Calculated properties

When CsYCoSe$_3$ in Cmcm is calculated with r2SCAN+rVV10, the E$_f$ is -1.47 eV/atom.
We ran r2SCAN+rVV10 on Cs$_3$HF$_2$ in P$\bar{3}$m1 and found that its E$_f$ is -2.04 eV/atom.
When Hf$_2$Fe$_2$Ge$_2$C in C2/m is calculated with DFT-r2SCAN, the E$_f$ is -0.44 eV/atom.
When K$_2$TlAgF$_6$ in P2$_1$/c is calculated with DFT-r2SCAN, the E$_f$ is -2.29 eV/atom.
We ran DFT-r2SCAN on Ni$_3$RhSi$_4$ in Pm and found that its E$_f$ is -0.56 eV/atom.
We ran DFT-r2SCAN on Cu$_3$AlTe$_4$ in P$\bar{4}$3m and found that its E$_f$ is -0.20 eV/atom.
We ran DFT-r2SCAN on La$_2$Fe$_2$Si$_2$B in C2/m and found that its E$_f$ is -0.47 eV/atom.
When Rb$_2$PuSi$_3$O$_9$ in P6$_3$/m is calculated with r2SCAN+U, the E$_f$ is -3.07 eV/atom.
When C16H6CuN8 in P-1 is calculated with r2SCAN+rVV10, the E$_f$ is 0.34 eV/atom.
We ran r2SCAN+U on Bi$_3$Mn$_2$O$_7$ in Cm and found that its E$_f$ is -1.57 eV/atom.
We ran DFT-r2SCAN on TbY3S6 in P21/m and found that its E$_f$ is -2.40 eV/atom.
We ran r2SCAN+U on Ba$_4$CuRe$_2$O$_{12}$ in C2/m and found that its E$_f$ is -2.50 eV/atom.